| Crystal | System | Theory | Remark | Result |
|---|---|---|---|---|
| alpha-Al2O3 | Pt replacing Al, charge +2, spin 1/2, about C1 symmetry, nucleus: O with 3 Al at 1.87 to 2.02 Å and 1 Pt at 1.96 Å, 1.96 Å from the atom with the most spin, mean of 2 alike | HSE06 hybrid DFT | - | ¹⁷O A_iso -4.02 MHz; ¹⁷O dipolar hyperfine coupling T (A∥ = a_iso + 2T) -7.05 MHz; ¹⁷O nuclear quadrupole coupling e²Qq/h -7.15 MHz; η 0.43; spin density integrated over the atom's Voronoi cell 0.036 electrons; N_s↑ − N_s↓ in the atom's PAW sphere 0.001 electrons |
| monoclinic HfO2 | S replacing O paired with Al replacing Hf, charge 0, spin 1/2, on the O site with 3 Hf at a mean 2.08 Å, about C1 symmetry, nucleus: O with 3 Hf at 2.05 to 2.14 Å, 2.67 Å from the atom with the most spin | r2SCAN on HSE06 geometries | this charge is never the stable one; in a test radical the isotropic part was over 25% off the all-electron value | ¹⁷O A_iso -12.4 MHz; ¹⁷O dipolar hyperfine coupling T (A∥ = a_iso + 2T) -8.61 MHz |